* PtAsSe in P2$_1$3: r2SCAN+rVV10 magnetic moment 0.00 μB/atom
* AlAgK$_2$SbAs in C2/m: r2SCAN formation energy -0.52 eV/atom
* BeLiN in P2$_1$/c: vdW-DF3-opt2 magnetic moment 0.00 μB/atom
* scandium niobate in P2$_1$/c: HSE06 volume 11.8 Å³/atom
* RuHfP in Pnma: r2SCAN formation energy -1.17 eV/atom
* NbTlSe$_3$ in P2$_1$2$_1$2$_1$: r2SCAN+rVV10 energy above competing phases 16 meV/atom
* NiMgTe in F$\bar{4}$3m: r2SCAN magnetic moment 0.00 μB/atom
* VMnO$_4$ in P$\bar{1}$: r2SCAN+U largest atomic moment 3.28 μB, magnetisation 0.00 T, lead of parallel spins over the best other order -26 meV per magnetic atom
* BeMn$_3$Re$_2$ in Cmcm: r2SCAN volume 12.0 Å³/atom
* copper tantalum telluride in P$\bar{4}$3m, temperature: 600, bands: hse06, carriers: electrons, doping: 19: r2SCAN's bands fitted to HSE06's (with spin-orbit coupling) band gap of the bands used, in HSE06 with spin-orbit coupling 1.58 eV
* beta-Ta in P42/mnm: r2SCAN theoretical band gap 0.00 eV [observed: Ta (phase not stated): band gap = 0 eV (a metal, no gap)]
* Ta$_2$Al$_2$BeO$_9$ in Cc: r2SCAN formation energy -3.09 eV/atom